Calculated properties

ZrSc3 [Cmmm] by PET-OMat-S (machine-learned potential) → bulk modulus 59 GPa
AlIn2La [P4/mmm] by PBEsol → bulk modulus 61 GPa
HfZrMoAu [F-43m] by PBEsol → bulk modulus 168 GPa
In5Mg3Pt4 [P-43m] by HSE06 → bulk modulus 93 GPa
Ba2Ge [Fm-3m] by PET-OMAD-S (machine-learned potential) → bulk modulus 22 GPa
Al2RuRh [Fm-3m] by LDA → bulk modulus 231 GPa
NiFeLa2O6 [R-3] by PBEsol → bulk modulus 187 GPa
Ti4N2PSe [P-6m2] by MACE-MPA-0 (machine-learned potential) → bulk modulus 195 GPa
Al7N2P5 [R3m] by PBEsol → bulk modulus 100 GPa
Al4CuAg2Ir [P3m1] by PBEsol → bulk modulus 132 GPa
ZnBe2MgSeS3 [Cm] by PET-OMat-S (machine-learned potential) → bulk modulus 71 GPa
Zr2AuGa [I4/mmm] by PBEsol → bulk modulus 131 GPa
ZnPbSn2SeTe3 [Amm2] by PET-MAD-S 1.6 (machine-learned potential) → bulk modulus 26 GPa
ScInSe2 [Amm2] by PBEsol → bulk modulus 51 GPa
Ga2AsSb [Pmm2] by PBEsol → bulk modulus 59 GPa
Ga3Cu2La [P6/mmm] by HSE06 → bulk modulus 89 GPa
IrCu2 [Immm] by HSE06 → bulk modulus 197 GPa
Fe4As3PTe4 [P1] by MACE-MPA-0 (machine-learned potential) → bulk modulus 70 GPa
InZrLiCa [F-43m] by PBEsol → bulk modulus 53 GPa
VAlO4 [Cmcm] by r²SCAN → bulk modulus 121 GPa
Sn2Si3C3 [Pm] by PET-OMat-S (machine-learned potential) → bulk modulus 86 GPa
MgBa2S3 [Immm] by PBEsol → bulk modulus 49 GPa
Ga3AlN2P2 [P3m1] by PBEsol → bulk modulus 111 GPa
ScZrSnN [P-6m2] by PBEsol → bulk modulus 134 GPa